Computed values

We ran HISS on an O vacancy with added NH near the interface of amorphous HfO₂ on amorphous In₂O₃ (2.4 angstroms inside the In₂O₃ (amorphous) from interface 1) (remark: one site in one model; a lower structure may be missing; the passivant doesn't stay bonded at the defect; includes a wider rearrangement of the stack; its depth differs with its charge; not checked against measurements) and found that its binding energy (positive if bound) relative to a free NH radical (charge +2 before and after) is 1.33 eV. We ran HISS on the V(Si) defect in β-Si₃N₄ (spin magnetic moments of 1 and 0 μB in charge states -1 and -2, respectively) (remark: such barriers missed their lab check, and real ones can be far lower) and found that its classical capture barrier from the configuration-coordinate curves (electron capture at charge -1) is 2.49 eV and its Marcus capture barrier (hole capture at charge -2) is 0.33 eV. When the Re(Zr) defect in baddeleyite (ZrO₂) (spin magnetic moments of 2 and 3 μB in charge states +1 and 0, respectively) is calculated with HSE06 (remark: a lower electronic state was found; such energies were too low in their lab check), the vertical emission energy if radiative (electron capture at charge +1) is 0.67 eV and the vertical photoionization energy (electron release from charge 0) is 3.72 eV. When a supported Mn_4 cluster on a single layer of MoS₂ (lowest-energy flat-lying configuration) is calculated with r2SCAN+rVV10 (remark: its magnetic state differs between methods), the shortest Mn-Mn distance within the cluster is 2.71 Å, the shortest distance to a surface S atom is 2.38 Å, the net Bader charge on the cluster is 2.24 e, the net Hirshfeld spin moment on the cluster is 8.9 μB and the adhesion energy against the free cluster frozen in this shape (positive if bound) is 3.55 eV. When interstitial O in amorphous Ga2O3 (at a site where it rests at charge 0 as a peroxide ion, with O bonded to Ga at 1.92 Å, Ga at 2.08 Å, and O bonded to Ga at 1.89 Å, Ga at 2.10 Å) is calculated with HSE06 (relaxed in HSE06) (remark: a learned potential made the glass; not checked against measurements, and a related check on crystals missed; the RPA puts such levels lower in energy; one site in one model; includes a lasting rearrangement of the glass), the transition level below conduction band (0/-2) is 1.69 eV. We ran B3LYP-D4/C-PCM on the intermediate in the aqueous cleavage of the Si-N bond of Si(NHSiH3)(NH2)2-NH2 (a cluster model of silicon nitride) by HF (3 further explicit waters, etchant at 1 mol/L, associative path; at this point: adduct) and found that its Si-N distance (bond to the leaving group) is 2.004 Å, its Si-F distance (new bond) is 1.727 Å and its angle between the new bond and the bond to the leaving group is 179 degrees. We ran HSE06 on interstitial H next to interstitial O in InGaZnO4 [P2/m] (with its cations ordered, net spin 1 μB at charge +2 and 0 μB at charge +1, in a metastable form at charge +1) (remark: the pair isn't bound at some charges; one vibration describes it poorly; such values missed their lab check) and found that its effective phonon energy (charge +2, along the +2/+1 configuration coordinate) is 45 meV, its Huang Rhys factor (charge +1, from the geometry of charge +2) is 32, its effective phonon energy (charge +1, along the +2/+1 configuration coordinate) is 46 meV and its emission width at 0 K (electron capture at charge +2) is 0.44 eV. When a Zn atom (bonded to 4 O; 3.50 Å from the defect) at an O vacancy holding two H (charge +2; as one H on metal and a hydroxyl; the missing O was bonded to 1 In and 3 Zn; nearest metals Zn at 1.9 Å, Zn at 2.0 Å, Zn at 2.4 Å, In at 2.6 Å and Ga at 3.1 Å) in amorphous mixed oxide of indium, gallium and zinc in the atomic proportions 1:1:4 is calculated with LAK on r2SCAN geometries (remark: such values missed their lab check; a learned potential made the glass), the quadrupole coupling C_Q of ⁶⁷Zn is 19.6 MHz.